At the RPBE ΔSCF on r2SCAN+rVV10 geometries level, a surface Ti atom (bonded to 3 N, and to F of the adsorbate; 0.7 Å above the adsorbate-free surface's top heavy atom) beside adsorbed atomic F on TiN(111), with a full layer of NH in the places of the next N (coverage 1.08 per nm²) (remark: its lab check passed, but had no case like this; an idealized termination; its calibration, in a metal, may not carry over; a bond of the surface opens) shows a Ti 2p3/2 core-level binding energy (CLBE, Fermi-level reference, aligned to one measured peak) of 455.74 eV. At the r2SCAN ΔSCF on r2SCAN+rVV10 geometries level, a surface Ti atom (bonded to 5 O, and to O of the adsorbate; 1.6 Å below the adsorbate-free surface's top heavy atom) beside intact adsorbed acetylacetone (enol) on hydroxylated anatase TiO2(001) at a terminal OH coverage of 4.7 nm⁻² (adsorption density 0.78 nm⁻²) (remark: the real surface's full reconstruction is left out; its calibration, in a metal, may not carry over; less sure, as electrons probably drifted into a level that the hole pulls down; less sure for a transition metal in a compound) shows an EB(Ti 2p3/2) (adsorbate-free surface E_vac = 0, calibrated to one experimental line) of 463.52 eV. According to LAK ΔSCF on r2SCAN geometries, a Ti atom (bonded to 5 N at 2.07 to 2.12 Å and 1 O at 2.08 Å; bonded to the added O; 2.2 Å into the electrode from the electrode's outer plane against the amorphous HfO2) at O on N's site (in the electrode's outer plane against the amorphous HfO2) in a stack of a-HfO2/a-SiO2 capacitor with TiN(001) top and bottom electrodes and an extra 1.7 O atoms per nm² (remark: atoms' shifts narrowly missed their lab check; one small model of the interface; the stack has a lower, rebuilt form) has a Ti 2p3/2 XPS peak position in binding energy (EF = 0, calibrated to one measured peak) of 454.98 eV and a Ti 2p binding energy shift with respect to the average peak position within the electrode without the defect of -0.02 eV. According to PBEsol ΔSCF on r2SCAN+rVV10 geometries, a surface Ti atom (bonded to 9 Ti, and to C and O of the adsorbate; level with the adsorbate-free surface's top heavy atom; one of 3 alike) beside the adsorbed product of the step CoCp(CO)2 → Co(C5H5)(CO)* + CO* on bare Ti(0001) (coverage 0.84 per nm²) (remark: its lab check passed, but had no case like this; the product may have lower forms) has a Ti 2p3/2 core-level binding energy (CLBE, Fermi-level reference, aligned to one measured peak) of 453.78 eV and a ΔEB(Ti 2p3/2) relative to the substrate line of 0.04 eV. At the PBEsol ΔSCF on r2SCAN+rVV10 geometries level, a Ti atom (bonded to 4 O, and to O of the surface) of intact adsorbed Ti(OMe)4 on Si(100)-2×1 surface saturated with H–Si–Si–OH dimers, all oriented the same way within a row (adsorption density 0.85 nm⁻²) (remark: its lab check passed, but had no case like this; the surface is metastable, as it has a lower form; its calibration, in a metal, may not carry over; at best metastable, as a reacted form is lower; less sure, as electrons probably drifted into a level that the hole pulls down; less sure for a transition metal in a compound) shows an EB(Ti 2p3/2) (adsorbate-free surface E_vac = 0, calibrated to one experimental line) of 461.45 eV. At the PBEsol ΔSCF on r2SCAN+rVV10 geometries level, a Ti atom (in C9H21O3Ti; bonded to 3 O, and to 2 O and Zn of the surface) of the adsorbed product of the step Ti(OiPr)4 → Ti(OiPr)3* + OiPr* on bare wurtzite ZnO(10-10) (coverage 0.75 per nm²) (remark: its lab check passed, but had no case like this; its calibration, in a metal, may not carry over; the product may have lower forms; less sure, as electrons probably drifted into a level that the hole pulls down; less sure for a transition metal in a compound) shows an EB(Ti 2p3/2) (adsorbate-free surface E_vac = 0, calibrated to one experimental line) of 462.51 eV. According to PBEsol ΔSCF on r2SCAN+rVV10 geometries, a surface Ti atom (bonded to H and 8 Si, and to B of the adsorbate; level with the adsorbate-free surface's top heavy atom) beside intact adsorbed BH3 on clean C54-TiSi2(001) (adsorption density 0.64 nm⁻²) (remark: its lab check passed, but had no case like this; the thin slab distorts; the surface is metastable, as it has a lower form; its calibration, in a metal, may not carry over; a bond of the surface opens) has a Ti 2p3/2 core-level binding energy (CLBE, Fermi-level reference, aligned to one measured peak) of 453.94 eV. According to r2SCAN ΔSCF on r2SCAN+rVV10 geometries, a Ti atom (bonded to 4 O) of intact adsorbed Ti(OiPr)4 on pristine Ru(0001) (adsorption density 0.63 nm⁻²) (remark: its lab check passed, but had no case like this; its calibration, in a metal, may not carry over; less sure for a transition metal in a compound) has a Ti 2p3/2 core-level binding energy (CLBE, Fermi-level reference, aligned to one measured peak) of 455.94 eV. According to PBEsol ΔSCF on r2SCAN+rVV10 geometries, a Ti atom (in Cl2HOTi; bonded to O and 2 Cl, and to 2 O of the surface) of the adsorbed product of the step O-TiCl3* + H2O → O-TiCl2(OH)* + HCl (earlier: TiCl4 binds at O-H and loses Cl as HCl) on amorphous InGaZnO4 with 6.9 OH per nm² (coverage 0.86 per nm²) (remark: its lab check passed, but had no case like this; one small patch, and a learned potential made the glass; the surface is metastable, as it has a lower form; its calibration, in a metal, may not carry over; the product may have lower forms; less sure, as electrons probably drifted into a level that the hole pulls down; less sure for a transition metal in a compound) has an EB(Ti 2p3/2) (adsorbate-free surface E_vac = 0, calibrated to one experimental line) of 462.27 eV. At the r2SCAN ΔSCF on r2SCAN+rVV10 geometries level, a Ti atom (bonded to 4 I, and to 3 O of the surface) of intact adsorbed TiI4 on clean (0001) face of Al2O3 in the alpha phase (adsorption density 0.73 nm⁻²) (remark: its lab check passed, but had no case like this; partly dissociated, with a bond stretched by over 18%; its calibration, in a metal, may not carry over; at best metastable, as a reacted form is lower; less sure, as electrons probably drifted into a level that the hole pulls down; less sure for a transition metal in a compound) shows an EB(Ti 2p3/2) (adsorbate-free surface E_vac = 0, calibrated to one experimental line) of 462.44 eV. According to PBEsol ΔSCF on r2SCAN geometries, a Ti atom (bonded to 4 N at 2.05 to 2.13 Å and 2 O at 2.14 to 2.21 Å; bonded to the added N; in the electrode's outer plane that the polarization points towards) at N on O's site (1.5 Å outside the electrode's outer plane that the polarization points towards) in a stack of orthorhombic Hf0.5Zr0.5O2 between TiN(111) electrodes with 5.6 more O per nm² (remark: atoms' shifts narrowly missed their lab check; one small model of the interface; the oxide has a head-to-head domain wall) has a Ti 2p3/2 XPS peak position in binding energy (EF = 0, calibrated to one measured peak) of 455.33 eV, a Ti 2p binding energy shift with respect to the average peak position within the electrode without the defect of -0.26 eV, a titanium 2p chemical shift excluding final-state screening, referred to the average photoemission line inside the electrode when the defect is not present of -0.17 eV and a Ti 2p CLS, final-state part (ref. electrode interior mean, no defect) of -0.09 eV.